With LAK on r²SCAN geometries, we obtain for a Zn atom (with a share of the trapped electrons; neighbours O at 1.84 and 1.98 Å; nearest metal Ga at 2.45 Å; 1.33 Å from the defect) at an O vacancy (charge 0; the missing O was bonded to 1 In, 1 Ga and 1 Zn; nearest metals Zn at 1.3 Å, Ga at 2.0 Å, In at 2.4 Å, Ga at 3.2 Å and Ga at 3.5 Å) in non-crystalline InGaZnO4 formed by cooling at 270 kelvin per picosecond (remark: such values missed their lab check; a learned potential made the glass) a quadrupole coupling C_Q of ⁶⁷Zn of 47.5 MHz and a field-gradient asymmetry η of 0.61.